{"formula": "Co3Si (100) surface", "sg": "Pmmn, no. 59", "case": "7.9 Å film", "xc": "HSE06", "net magnetic moment μ [μB/atom]": 1.31}
{"formula": "Ta5Sn (010) surface", "sg": "Cmmm, no. 65", "case": "6.8 Å film", "xc": "r2SCAN+SOC", "theoretical band-gap energy [eV]": 0.00}
{"formula": "LuVO4", "sg": "C2/c, no. 15", "case": "Y dopant on a vanadium site, 1 in 4", "xc": "AK13", "total spin magnetic moment of the cell [μ_B]": 2.001, "maximum spin magnetic moment on a single atom [μ_B]": 0.594}
{"formula": "Sm3InN", "sg": "Pm-3m, no. 221", "case": "Tl dopant on an In site, 1 in 8", "xc": "PBEsol", "substitution energy E_sub [eV]": 0.09}
{"formula": "Ba4Au3Zn", "sg": "Pmm2, no. 25", "xc": "r2SCAN", "density of states within about 0.4 eV of the Fermi energy [states/eV per atom]": 0.755}
{"formula": "NpAs2 (100) surface", "sg": "P4/nmm, no. 129", "case": "7.8 Å film", "xc": "LDA", "net magnetic moment μ [μB/atom]": 1.00}
{"formula": "Y3InO", "sg": "P63/mmc, no. 194", "case": "S dopant on an O site, 1 in 6", "xc": "r2SCAN+D3(BJ)-ATM", "substitution energy E_sub [eV]": 2.92}
{"formula": "eta-AuSn4 (001) surface", "sg": "Ccce, no. 68", "case": "9.8 Å film", "xc": "optB88-vdW", "workfunction [eV]": 4.45}